Compound & Symmetry & Case & Functional & ⁶⁹Ga quadrupole coupling constant [MHz] & η & Spin density integrated over the atom's Voronoi cell [electrons] & Site-projected net spin of s character (PAW sphere) [electrons] & Spin-up minus spin-down p occupation in the atom's PAW sphere [electrons] & Atomic d spin population ρd (PAW sphere) [electrons] \\
\hline
wurtzite GaN & P63mc & P on N's site next to a vacancy of N, charge 0, spin 1/2, about Cs symmetry, nucleus: Ga with 3 N at 1.94 to 1.99 Å, with the most spin, mean of 2 alike & HSE06 & 27.3 & 0.34 & 0.168 & 0.038 & 0.053 & 0.007 \\